Computed values

zinc-blende gallium(III) antimonide by evGW@r2SCAN -> calculated E_g 0.94 eV; vs measured: band gap = 0.7 eV (cubic, 300 K)
Pb₄SnSe₂Te₃ (space group R3m, No. 160), biaxially strained by -3% in the (0001) plane by DFT-r2SCAN -> ε_zz (z normal to the (0001) plane) 3.100 %
TiZr₂S₃Se₃ (space group P3m1, No. 156), with the lattice vectors of HfZr₂S₃Se₃ by HSE06+D3(BJ) -> calculated E_g 0.88 eV
NbV₅N₃ (space group Cm, No. 8) by DFT-PBEsol -> average volume per atom 10.7 Å³ per atom